At the HLE17 level, VAu2 in Cmcm shows a N(E) within ~0.4 eV of E_F of 0.592 states/eV per atom and a largest local magnetic moment (spin contribution) of 2.749 μ_B. According to GGA-PBEsol, Ni8Sb2P in C2/m (remark: doubtful: it relaxed to a cell whose proportions differ from the given one's by over 8%) has a N(E) within ~0.4 eV of E_F of 0.601 states/eV per atom, a polycrystalline shear modulus in the Voigt-Reuss-Hill approximation of 58.55 GPa, a Young's modulus E in the Hill approximation of 158.7 GPa, a ν_VRH of 0.355, a polycrystalline P-wave velocity of 5.355 km s⁻¹ and a transverse elastic wave velocity in the polycrystal of 2.536 km s⁻¹. At the optB86b-vdW level, La5Nb2O12 in C2/m (+2.25% uniaxial deformation along [100]) shows a N(E) within ~0.4 eV of E_F of 0.108 states/eV per atom. According to vdW-DF-cx, Ti2MoRh in Pm-3m has a N(E) within ~0.4 eV of E_F of 0.768 states/eV per atom. At the v2-sregTM level, AgCr4MnSe8 in F-43m (-0.8% (001) biaxial strain) shows a N(E) within ~0.4 eV of E_F of 0.248 states/eV per atom, a spin polarisation of the electronic states near the Fermi level of 86.31 % and a largest local magnetic moment (spin contribution) of 4.081 μ_B. At the TASK level, Ni2GeS4 in Fd-3m shows a N(E) within ~0.4 eV of E_F of 0.725 states/eV per atom. According to OFR2, Hf2NiCu3AlGa in P3m1 (+0.75% (0001) biaxial strain) has a N(E) within ~0.4 eV of E_F of 0.419 states/eV per atom. According to r²SCAN, TaSnSi6C4Ge4 in Amm2 has a N(E) within ~0.4 eV of E_F of 0.278 states/eV per atom. According to GGA-PBEsol, Ti3VO8 in C222 (-2.25% (100) biaxial strain) has a N(E) within ~0.4 eV of E_F of 0.327 states/eV per atom, a spin polarisation of the electronic states near the Fermi level of 77.53 %, a largest local magnetic moment (spin contribution) of 0.817 μ_B, a strain energy E_s of 7.955 meV per atom and a mean in-plane stress (negative in compression) of -4.850 GPa. At the GGA-PBEsol level, ordered Ba2.5Sr0.5LaZn4 in I4/mmm (remark: doubtful) shows a N(E) within ~0.4 eV of E_F of 0.817 states/eV per atom. According to rev-vdW-DF2, SnMo2Se8 in P-3m1 has a N(E) within ~0.4 eV of E_F of 0.515 states/eV per atom. At the SCAN level, TaSn4S7Se3 in P3m1 shows a N(E) within ~0.4 eV of E_F of 0.178 states/eV per atom. According to GGA-PBEsol, Hf4GaO8 in F-43m (-1.5% (001) biaxial strain) has a N(E) within ~0.4 eV of E_F of 0.219 states/eV per atom, a strain energy E_s of 2.527 meV per atom and a mean in-plane stress (negative in compression) of -1.640 GPa. According to GGA-PBEsol, Fe2CoPd9 in P4/mmm (+6.75% shear strain between [001] and [100]) has a N(E) within ~0.4 eV of E_F of 1.133 states/eV per atom, a spin polarisation of the electronic states near the Fermi level of -52.48 %, a largest local magnetic moment (spin contribution) of 3.225 μ_B, a strain energy E_s of 21.81 meV per atom and a shear stress τ of 7.467 GPa. According to GGA-PBEsol, ordered In2.5Al0.5As0.5P3.5 in R3m (-2% (0001) biaxial strain) has a N(E) within ~0.4 eV of E_F of 0.172 states/eV per atom, a strain energy E_s of 9.578 meV per atom and a mean in-plane stress (negative in compression) of -3.191 GPa. According to HISS, V4CoNi3Si4 in Pmm2 (P = 2 GPa) has a N(E) within ~0.4 eV of E_F of 0.264 states/eV per atom.